Calculated properties

Compound	System	Method	Remark	Result
LiF(100)	ligand transfer F* + SiBr(CH3)3 → Br* + SiF(CH3)3, which hands Br to a top Li atom (originally bonded to 5 F), 1.18 nm² cell	HSE06-D3(BJ)//r2SCAN+rVV10	r2SCAN+rVV10 missed its lab check on barriers; the product has a lower form	overall barrier (largest rise from any state to a later one, desorption included) 1.87 eV
inward diffusion of Cl at the Ni-terminated δ-Ni2Si(100) surface	axes b < a < c, 1.9 Cl atoms/nm², from its most stable site on the surface to that 2.15 to 4.3 Å deep	r2SCAN+rVV10 on rescaled rev-vdW-DF2 geometries	not checked against measurements; a whole plane shifted sideways, so it may depend on the slab's size; the saddle leads to a state with a displaced host atom	overall barrier (without zero-point energy) 8.22 eV